Q: What does PBE give for the (10-10) surface of HfTaC2 (R-3m) (4.6 Å film)?
A: The work function is 4.32 eV.

Q: What does PBEsol give for a (10$\bar{1}$0) thin film of Sn$_{2}$CuAu (about 7 Å thick, with Ga for the outermost Sn)?
A: The work function is 4.30 eV.